Simulation summary

compound & case & functional & remark & result \\
\hline
a-HfO₂ with an OH site density of 6.7 sites/nm² & reaction [CHO2]* + Hf(NMe2)4 → NMe2* + [CHO2]Hf(NMe2)3* (Hf(NMe2)4 = tetrakis(dimethylamido)hafnium) at a full inhibitor layer of HCOOH (bound by HCOOH + OH* → CHO2* + H2O; 6.7 per nm²), less one molecule per cell,, cell footprint 1.19 nm² & rev-vdW-DF2//r2SCAN+rVV10 & not checked against measurements; one patch of a glass that a learned potential made & ΔE_r for forming the adsorbed products from the non-interacting reactants -1.50 eV \\
bare W(110) & reaction Mo(cht)(CO)3 → Mo(cht)(CO)2* + CO* (Mo(cht)(CO)3 = tricarbonyl(cycloheptatriene)molybdenum) at a full inhibitor layer of pyridine (bound by pyridine → C5H4N* + ½ H2; 4.7 per nm²), 1.48 nm² cell & r2SCAN+rVV10 & not checked against measurements; the inhibitors move aside, over an unknown barrier & ΔE_r for forming the adsorbed products from the non-interacting reactants -0.59 eV \\
clean TiN(100) & reaction [C8H17S]* + MoCl5 → Cl* + [C8H17S]MoCl4 at a full inhibitor layer of 1-octanethiol (bound by OctSH → C8H17S* + ½ H2; 5.6 per nm²), less one molecule per cell,, cell footprint 1.78 nm² & r2SCAN+rVV10 & not checked against measurements; the reference layer relaxed to a lower form & energy of the separated products relative to the separated reactants 0.13 eV \\
a-SiO₂ with an OH site density of 4.1 sites/nm² & dicarbonyl(cyclopentadienyl)(ethyl)ruthenium adsorbed on a full inhibitor layer of bis(dimethylamino)dimethylsilane (bound by SiMe2(NMe2)2 + H* → SiC4H12N* + C2H7N; 2.1 per nm²), less one molecule per cell,, 1.45 nm² periodic slab, gas held at 10 Pa & transition-state theory on rev-vdW-DF2//r2SCAN+rVV10 & not checked against measurements; one patch of a glass that a learned potential made; the reference layer relaxed to a lower form; the slab has a lower form; with estimated vibrations & log10 of the equilibrium fractional coverage by the intact molecule at 250 °C, ignoring reactions -8.0 \\
bare Cu(111) & reaction [C5H4N]* + Ru(PhEt)(Et-chd) → [C5H4N]Ru(PhEt)* + Et-chd (Ru(PhEt)(Et-chd) = (1-ethyl-1,4-cyclohexadiene)(ethylbenzene)ruthenium) at a full inhibitor layer of pyridine (bound by pyridine → C5H4N* + ½ H2; 4.7 per nm²), less one molecule per cell,, 1.48 nm² cell, gas at 10 Pa & transition-state theory on r2SCAN+rVV10 & not checked against measurements; from a constrained structure, not a true saddle; with estimated vibrations & log10 of the site-normalised net rate (s⁻¹) at 150 °C, parallel reactions not considered -21.9; log10 of the site-normalised net rate (s⁻¹) at 250 °C, parallel reactions not considered -17.6; log10 of the site-normalised net rate (s⁻¹) at 350 °C, parallel reactions not considered -14.7 \\
amorphous Si3N4 with 4.3 NH2 and 4.3 NH per nm² & reaction N-H* + APTES → N-Si(OEt)2(C3H8N)* + EtOH (APTES = (3-aminopropyl)triethoxysilane), 1.16 nm² cell & r2SCAN+rVV10 & this method missed its lab check on barriers; a higher saddle may lie on the way; an unconfirmed saddle; its edge-sharing tetrahedra may be unusually reactive; one patch of a glass that a learned potential made; the slab has a lower form & ΔE_TS (vs. separated reactants) 0.21 eV \\
a-Al₂O₃ with an OH site density of 7.2 sites/nm² & reaction O-H* + MoCl5 → O-MoCl4* + HCl at a full inhibitor layer of octylphosphonic acid (bound by OctPO3H2 → OctPO3H2*; 4.5 per nm²), less one molecule per cell,, 1.11 nm² periodic slab, gas held at 10 Pa & transition-state theory on optB88-vdW//r2SCAN+rVV10 & not checked against measurements; from a constrained structure, not a true saddle; one patch of a glass that a learned potential made; the reference layer relaxed to a lower form; the slab has a lower form; the true top may be higher; with estimated vibrations & log k (base 10, k in s⁻¹) for the surface reaction from the adsorbed state at 400 °C 0.4 \\
bare ruthenium(0001) & reaction [C6H5S]* + Ru(tmm)(CO)3 → [C6H5S]Ru(tmm)(CO)2* + CO (Ru(tmm)(CO)3 = tricarbonyl(trimethylenemethane)ruthenium) at a full inhibitor layer of benzenethiol (bound by PhSH → C6H5S* + ½ H2; 1.9 per nm²), 1.57 nm² periodic slab, gas held at 10 Pa & transition-state theory on optB88-vdW//r2SCAN+rVV10 & not checked against measurements; from a constrained structure, not a true saddle; with estimated vibrations & log k (base 10, k in s⁻¹) for the surface reaction from the adsorbed state at 250 °C 2.2 \\